First-principles data

crystal  system  functional  remark  result
O at the Σ17 (530)[001] symmetric tilt grain boundary in bcc Mo  one solute atom per 0.87 nm²  GGA-PBEsol  only its sign in r2SCAN was checked against measurements  Rice-Wang change in the work of separation per solute atom (negative if embrittling) (solute left where the cleavage finds it) -1.94 eV
H at the Σ9 (221)[1-10] symmetric tilt grain boundary in fcc Cu  one solute atom per 0.77 nm²  RPBE  only its sign in r2SCAN was checked against measurements  Rice-Wang change in the work of separation per solute atom (negative if embrittling) (solute at its most stable site on either fracture surface) -0.53 eV
hcp-Ru STGB (20$\bar{2}$1)[1$\bar{2}$10] with Ta solute  solute concentration at the boundary of 1 atom/0.72 nm²  GGA-PBEsol  only its sign in r2SCAN was checked against measurements  Rice-Wang change in the work of separation per solute atom (negative if embrittling) (solute left where the cleavage finds it) 0.13 eV